DFT results

According to LAK with a full core hole on r²SCAN geometries, an O atom (neighbours Zn at 1.92 Å (which has 4 O), Zn at 1.92 Å (4 O), Zn at 1.96 Å (4 O), In at 2.15 Å (6 O); 2.64 Å from the defect) at an O vacancy (charge +2; the missing O was bonded to 1 Ga and 2 Zn; nearest metals Zn at 2.3 Å, Zn at 2.4 Å, Ga at 2.5 Å, Zn at 2.9 Å and Ga at 3.0 Å) in amorphous In-Ga-Zn oxide (In:Ga:Zn = 1:3:6) (remark: such values missed their lab check; a learned potential made the glass) has a shift of the onset of the O K-edge absorption (relative to the same atom without the defect) of -0.33 eV and a shift of the centroid of the O K-edge absorption (relative to the same atom without the defect) of -0.04 eV.
At the DFT (PBEsol) level, the band of the O-H stretch of OH bonded to Hf and Si (one mode per cell) at the reacting site before the step O-Hf(OMe)3* + H2S → O-Hf(OMe)2(SH)* + MeOH (earlier: Hf(OMe)4 monomer binds at O-H and loses OMe as MeOH) on low-cristobalite SiO$_2$(101) (single-silanol coverage: 4.9 nm⁻²) (slab model with a cell area of 1.6 nm²) (remark: such values missed their lab check in r2SCAN+rVV10) shows a harmonic wavenumber of 3490 cm-1.
At the r²SCAN molecular dynamics level, the recoil ejection of ZrF from the surface of ZrO$_2$($\bar{1}$11) (monoclinic, fluorinated, 18.0 F/nm²) (17.5 eV recoil along the outward surface normal applied to ZrF as a unit, bridging ligands included, 3 Zr-O, 3 Zr-F and 1 F-Zr surface bonds, Zr 2.30 Å beneath the topmost atom, 1.33 nm² supercell, T = 0 K, single MD trajectory, fragment taken as the kicked atoms with any ligands carried along, less any that detached) (remark: may be off, as the trajectory didn't conserve energy well) shows a force pulling the departing fragment back (at 9.58 fs) of 5.26 eV/Å, a force pulling the departing fragment back (at 20.17 fs) of 4.74 eV/Å, a force pulling the departing fragment back (at 31.73 fs) of 4.26 eV/Å, a force pulling the departing fragment back (at 43.32 fs) of 4.35 eV/Å, a force pulling the departing fragment back (at 56.1 fs) of 4.58 eV/Å and a force pulling the departing fragment back (at 73.77 fs) of 4.90 eV/Å.
According to hybrid DFT (HSE06), interstitial K in zinc-blende ZnS (F-43m) (with the pure elements as reservoirs) (remark: a lower state may be missing; not checked against measurements) has a formation energy with Fermi level in mid gap of 2.54 eV, a most stable charge with Fermi level in mid gap of 1 e, a formation energy with Fermi level at valence band top (charge +1) of 0.85 eV and a formation energy with Fermi level at valence band top (charge 0) of 3.89 eV.